trigonal V2YK2RbO8 (space group P-3m1) | r2SCAN | formation energy -2.81 eV per atom
fergusonite-type NbEuO4 | r2SCAN | formation energy -3.16 eV per atom
hexagonal Pt5Gd (space group P6/mmm) | r2SCAN | formation energy -0.74 eV per atom
monoclinic Lu4Sr3O9 (space group C2/m) | HSE06 | formation energy -3.30 eV per atom
CoRuF8 (space group P-1) | r2SCAN | formation energy -1.98 eV per atom
Ni2TiO4 (space group I4/mmm) | r2SCAN+U | formation energy -2.01 eV per atom
tetragonal Fe2Sr2O5 (space group I-42m) | r2SCAN+U | formation energy -2.33 eV per atom [experimental value: Fe2Sr2O5 (Ima2): formation enthalpy -2.455 eV/atom (298 K)]
tetragonal AgAcAs2 (space group P4/nmm) | r2SCAN | formation energy -0.89 eV per atom
Hf3TiNi2Si4 (space group Cm) | r2SCAN | formation energy -0.87 eV per atom
CaThO3 (space group Pnma) | r2SCAN | formation energy -3.63 eV per atom
triclinic Tl2SiSe3 (space group P-1) | r2SCAN+rVV10 | formation energy -0.55 eV per atom
hexagonal Gd6BSb2 (space group P-62m) | PBE | formation energy -0.60 eV per atom
tetragonal Mn4OSe3 (space group I-42m) | BEEF-vdW | formation energy -0.84 eV per atom
pyrite-type IrTe2 | PBE | formation energy -0.20 eV per atom
CsFeO2 (space group Pca21) | HSE06 | formation energy -1.74 eV per atom
KNaZrF6 (space group P4/nmm) | r2SCAN | formation energy -3.65 eV per atom
orthorhombic Zr2FeO5 (space group Cmcm) | PBE | formation energy -2.72 eV per atom
hexagonal Rh2NaB2 (space group P6_222) | r2SCAN | formation energy -0.33 eV per atom
tetragonal ThC2O6 (space group P4_2/nmc) | r2SCAN+rVV10 | formation energy -2.24 eV per atom
orthorhombic MgBa2O3 (space group Cmc2_1) | r2SCAN | formation energy -2.76 eV per atom
tetragonal Bi2Pb3Ca8Cs2 (space group I4/mmm) | PBE | formation energy -0.61 eV per atom
SmAu6In (space group Fm-3m) | r2SCAN | formation energy -0.27 eV per atom
rhombohedral PtPbF6 (space group R-3m) | HSE06 | formation energy -1.86 eV per atom
tetragonal La4O5Te (space group I-4) | r2SCAN | formation energy -3.43 eV per atom
NaCd4As3 (space group R-3m) | PBE | formation energy -0.22 eV per atom
rhombohedral Bi2Au3Cs3 (space group R-3m) | r2SCAN+rVV10 | formation energy -0.45 eV per atom
cubic AuMg7 (space group Im-3m) | r2SCAN | formation energy -0.12 eV per atom
CaMo2O7 (space group Cmc21) | r2SCAN+U | formation energy -2.22 eV per atom
cubic GaOsMnCr (space group F-43m) | r2SCAN | formation energy -0.18 eV per atom
LiFe2CuAs2 (space group P4/nmm) | r2SCAN | formation energy -0.25 eV per atom
tetragonal BaAlGeBi (space group I4/mmm) | r2SCAN | formation energy -0.57 eV per atom
monoclinic P2TeO7 (space group P2_1) | r2SCAN | formation energy -1.90 eV per atom [experimental value: P2TeO7 (phase not stated): formation enthalpy -1925.9 kJ/mol (298 K)]